When body-centered cubic Mo(110) on top of cubic IrP3(100) is calculated with r2SCAN+rVV10 with HSE06 band edges (remark: this method failed a lab check: a barrier's change between two metals on one substrate), the electron barrier is 0.91 eV and the hole barrier is -0.21 eV.
When WSi2(110) film on Si(111) substrate, Pd on the W site at the interface (sheet concentration of 1.95×10¹⁴ atoms/cm²) is calculated with DFT-r2SCAN (remark: another sort of site lies lower; the contact is strongly strained; an idealized interface; this method failed its lab check), the segregation energy (from the interior of WSi2) is -1.30 eV.
When ErAs/Si(111) is calculated with r2SCAN with HSE06 band edges (remark: this method failed its lab check; 4f levels left out), the electron barrier is 0.05 eV and the hole barrier is 1.07 eV.
When CsCl-type PrMg(110) on top of γ-Sr2GeSe4(100) is calculated with r2SCAN+rVV10 with HSE06 band edges (remark: this method failed a lab check: a barrier's change between two metals on one substrate; 4f levels left out), the electron barrier is 0.68 eV and the hole barrier is 1.95 eV.
We ran a dielectric-dependent hybrid+SOC on the Ba0.5Sr0.5HfO3/BaZrO3 heterojunction, pseudomorphic on Ba0.5Sr0.5HfO3(001) and found that its hole barrier from the first layer into the second is -0.084 eV, its calculated first layer's gap is 6.000 eV and its calculated second layer's gap is 5.262 eV.
We ran r2SCAN with HSE06 band edges on PtCoO2/Si(001) (remark: this method failed its lab check) and found that its electron barrier is 0.66 eV and its hole barrier is 0.46 eV.
When the interface between Ga0.9Zr0.1O1.55 and GaN is calculated with r2SCAN with hybrid band edges (remark: a learned potential made the glass), the hole barrier is 1.357 eV.
We ran r2SCAN+rVV10 on a tetragonal LaOF(001)/face-centered cubic Rh(100) junction (remark: an idealized interface; this method failed its lab check) and found that its inverse interface capacitance with frozen ions is -0.9 m²/F and its added equivalent oxide thickness with frozen ions is -0.3 Å.
We ran DFT-HSE06 on tin replacing silicon at the interface between ScSi(010) and Si(001) (sheet concentration of 1.69×10¹⁴ atoms/cm²) (remark: the Fermi level reaches a band edge; an idealized interface; the same calculation in r2SCAN failed its lab check) and found that its electron barrier is 0.00 eV and its hole barrier is 1.15 eV.
When a cubic AuZn(110)/tetragonal AgInSe2(101) junction is calculated with r2SCAN+rVV10 (remark: this method failed a lab check: work of separation), the work of separation is 0.97 J/m².
We ran r2SCAN+rVV10 on a face-centered cubic Al(100)/t-HfO2(001) junction and found that its shortest distance across is 1.82 Å and its interface dipole is 0.24 eV.
We ran r2SCAN+rVV10 on a cubic Ge(100)/rhombohedral NaInSe2(10-14) junction and found that its work of separation is 0.77 J/m², its shortest distance across is 2.58 Å and its interface dipole is 0.96 eV.
When Ti-site Sc at the interface of TiSi2(311) (C54 structure) with silicon (111) (sheet concentration of 1.3×10¹⁴ atoms/cm²) is calculated with DFT-r2SCAN (remark: an idealized interface; this method failed its lab check), the shift of the electron barrier (doped less clean) is -0.06 eV.
We ran r2SCAN with HSE06 band edges on TiGe2/CdS(0001) (remark: this method failed a lab check: a barrier's change between two contacts on one III–V crystal; this method failed a lab check: a barrier's change between two nitrides or other such compounds on Si or Ge) and found that its electron barrier is -0.11 eV and its hole barrier is 2.28 eV.
We ran r2SCAN+rVV10 with HSE06 band edges on the tetragonal Li2CN2(101)/tetragonal SnO(001) interface and found that its valence offset (film less substrate) is -1.10 eV and its conduction offset (film less substrate) is 3.58 eV.
When a cubic BaZrO3(110)/cubic GaAs(110) junction is calculated with r2SCAN+rVV10, the work of separation is 1.23 J/m², the shortest distance across is 1.91 Å and the interface dipole is -0.97 eV.
When a cubic SrPd2(110)/cubic Sc3InN(110) junction is calculated with r2SCAN+rVV10, the work of separation is 2.59 J/m², the shortest distance across is 2.61 Å and the contact potential is 0.98 eV.
We ran r2SCAN+rVV10 with HSE06 band edges on tetragonal MoSi2(001) on top of tetragonal Zr3GeO8(001) (remark: this method failed a lab check: a barrier's change between two metals on one substrate) and found that its electron barrier is 1.62 eV and its hole barrier is 4.10 eV.
When Mo3Si/Si(001), with segregated N is calculated with DFT-r2SCAN, the interface energy is 1.09 J/m².
When Re2P on Ga2AsSb(001) is calculated with DFT-r2SCAN, the interface energy is 1.34 J/m².
When CuAl on diamond(111) is calculated with DFT-r2SCAN, the interface energy is 3.50 J/m².
When cubic ZrC(100) on top of monoclinic SrSiO3(11-1) is calculated with r2SCAN+rVV10 with HSE06 band edges (remark: this method failed a lab check: a barrier's change between two metals on one substrate), the electron barrier is 2.29 eV and the hole barrier is 4.16 eV.
When a cubic YB12(111)/cubic Ir(111) junction is calculated with r2SCAN+rVV10, the work of separation is 5.92 J/m², the shortest distance across is 2.16 Å and the contact potential is 0.22 eV.
When a NaCl-type PaAs(100)/cubic LaP(100) junction is calculated with r2SCAN+rVV10, the shortest distance across is 2.77 Å and the interface dipole is -0.20 eV.